DFT results

- amorphous indium gallium zinc oxide with an atomic ratio of In:Ga:Zn = 2:1:1, O atom (bonded to 1 In, 1 Ga and 1 Zn; 3.89 Å from the defect) at an O vacancy (charge 0; the missing O was bonded to 3 In and 1 Zn; nearest metals In at 1.8 Å, In at 2.0 Å, Zn at 2.1 Å, In at 2.6 Å and Ga at 3.3 Å): DFT-r2SCAN (remark: not checked against measurements; a learned potential made the glass; with the core hole its sign may differ) O 1s BE shift (initial state only) vs. mean O BE of the defect-free film -0.02 eV, initial-state O 1s core-level binding energy shift relative to the same atom in the defect-free structure -0.04 eV